Computed values

Be2NiTi (P4/mmm, No. 123); r²SCAN; calculated band gap: 0.00 eV
GaTa3 (Pm-3n, No. 223), nonmagnetic calculation; r²SCAN; average volume per atom: 17.2 Å3/atom
Li2PdPt (I4/mmm, No. 139); r2SCAN+rVV10; magnetization M: 0.00 μB/atom
BrOTeY (P4/nmm, No. 129); a learned potential, which relaxed it where DFT didn't; volume after relaxation with a machine-learning potential only: 23.57 Å3/atom; formation energy ΔEf predicted by a machine-learned interatomic potential (MLIP) for its own relaxed structure: -2.419 eV atom⁻¹; ΔE_hull from MLFF-only structural relaxation: 59 meV/atom
Ba5Na4O28W7 (P2, No. 3); r²SCAN; average volume per atom: 16.9 Å3/atom
AlNa2S4Tl (I-4, No. 82); HSE06; magnetization M: 0.00 μB/atom
BHfSn (P-6m2, No. 187); r²SCAN; average volume per atom: 16.6 Å3/atom
Ta6CuGe (Pm-3); r²SCAN; ΔHf: -0.01 eV atom⁻¹